1. Se$_{8}$S [P2/c], (010) slab: r2SCAN+rVV10 surface energy per unit area 0.2 J m-2
2. Rh$_{2}$Co$_{4}$O$_{9}$ [P$\bar{3}$c1], (0001) slab, spin-restricted: r²SCAN surface energy per unit area 2.0 J m-2
3. PbZn$_{11}$ [I4$_{1}$/amd], (100) slab: r²SCAN (remark: perhaps lowered by a distortion) surface energy per unit area 0.8 J m-2
4. K$_{5}$O [Pmmn], (012) slab: r²SCAN surface energy per unit area 0.1 J m-2
5. Ni$_{2}$La$_{3}$B$_{2}$N$_{3}$ [I4/mmm], (110) slab, spin-restricted: r²SCAN surface energy per unit area 1.1 J m-2
6. Ag$_{2}$Br [Cmcm], (010) slab: r2SCAN+rVV10 surface energy per unit area 0.1 J m-2
7. Mo$_{3}$Ta [Immm], (110) slab: r²SCAN surface energy per unit area 3.2 J m-2
8. NaAlS2 [Pbca], (001) surface: r2SCAN+rVV10 surface energy per unit area 0.7 J m-2
9. SOF$_{2}$ [P2$_{1}$/c], (012) slab: r2SCAN+rVV10 surface energy per unit area 0.2 J m-2
10. Mg$_{2}$GeO$_{4}$ [Fd$\bar{3}$m], (310) slab: r²SCAN surface energy per unit area 1.9 J m-2
11. SnGeSi$_{2}$ [I$\bar{4}$2d], (110) slab: r²SCAN surface energy per unit area 1.2 J m-2
12. SnAuHf [F$\bar{4}$3m], (111) slab: r²SCAN surface energy per unit area 0.9 J m-2
13. Cu(CO2)(BF4) [No. 5], (131)-oriented surface: r2SCAN+U+rVV10 surface energy per unit area 0.1 J m-2
14. Al$_{2}$Y$_{6}$C [Fm$\bar{3}$m], (110) slab: r²SCAN surface energy per unit area 1.3 J m-2
15. MgGa6Al5Nb3O24 [Cm], (10-1) surface: r²SCAN surface energy per unit area 1.1 J m-2
16. MoTaCN [P3m1], (10$\bar{1}$3) slab: r²SCAN surface energy per unit area 3.1 J m-2
17. Nb$_{2}$TaLiNa$_{2}$O$_{6}$ [R3m], (0001) slab: r²SCAN (remark: may be polar) surface energy per unit area 1.1 J m-2
18. GeSe [R3m], (02$\bar{2}$1) slab: r²SCAN surface energy per unit area 0.3 J m-2
19. HfLuB$_{4}$ [P6/mmm], (10$\bar{1}$2) slab: r²SCAN surface energy per unit area 2.7 J m-2
20. Al$_{5}$Y$_{3}$Si [P$\bar{6}$2m], (10$\bar{1}$0) slab: GGA-PBEsol surface energy per unit area 1.3 J m-2
21. NaAlSi$_{6}$OC$_{4}$N$_{14}$ [P2$_{1}$], (10$\bar{2}$) slab: r²SCAN surface energy per unit area 1.2 J m-2
22. TaZr$_{3}$LiN$_{6}$ [C2], (111) slab: r²SCAN surface energy per unit area 1.4 J m-2
23. full-Heusler AlTaRu$_{2}$, (110) slab: r²SCAN surface energy per unit area 3.0 J m-2
24. ZnMgS$_{2}$ [P$\bar{4}$m2], (001) slab: r²SCAN surface energy per unit area 0.7 J m-2
25. TiSc$_{2}$B$_{5}$ [Cmcm], (151) slab: r²SCAN surface energy per unit area 2.5 J m-2
26. SnIn$_{3}$O$_{6}$ [Ia$\bar{3}$], (111) slab: r²SCAN surface energy per unit area 0.5 J m-2
27. BaSnIr2O6 [R-3], (0001) surface: r²SCAN (remark: may be polar) surface energy per unit area 1.2 J m-2
28. Al$_{9}$Co$_{2}$Yb [P6/mmm], (20$\bar{2}$1) slab, spin-restricted: r²SCAN surface energy per unit area 1.3 J m-2
29. Tm4As3S3 [P4mm], (001) surface: r²SCAN surface energy per unit area 0.7 J m-2
30. Al$_{9}$GaNiMgTl$_{2}$F$_{36}$ [P$\bar{1}$], (011) slab: r²SCAN surface energy per unit area 0.9 J m-2
31. GaZn$_{2}$Nb [P4/mmm], (110) slab: r²SCAN surface energy per unit area 1.9 J m-2
32. BeCo$_{4}$Ti$_{2}$Si [I4$_{1}$/amd], (110) slab: r²SCAN surface energy per unit area 2.5 J m-2